* Sc3YAl2N6 (space group C2, #5), Mg_Al (6-fold site), on 1 of 6 sublattice sites: PBE substitution energy E_sub 1.27 eV
* CuAu-I ordered In0.5Ga0.5As, S_As, on 1 of 16 sublattice sites: PBE substitution energy E_sub 0.00 eV
* Zr3GeO8 (space group I-42m, #121), Sc_Zr (4-fold site), on 1 of 6 sublattice sites: PET-OMat-S (machine-learned potential) substitution energy E_sub 2.41 eV
* rock-salt hafnium carbide, Si_C, on 1 of 27 sublattice sites: r2SCAN+D3(BJ) substitution energy E_sub 3.32 eV
* ScBiO3 (space group R3c), Sn substituting for Sc, 1 in 6: PBE substitution energy E_sub 6.39 eV
* MoNbSe4 (space group P-6m2, #187), W_Mo, on 1 of 4 sublattice sites: PBE (remark: doubtful: it includes the strain energy of another functional's geometry) substitution energy E_sub 0.26 eV
* Ga5AlN4As2 (space group P3m1), C substituting for N (site 2 of 4), 1 in 12: LAK (remark: doubtful: it includes the strain energy of another functional's geometry) substitution energy E_sub 0.86 eV
* Mg2Al5 (space group I4/mmm), Hg substituting for Mg, 1 in 10: PBEsol substitution energy E_sub -0.06 eV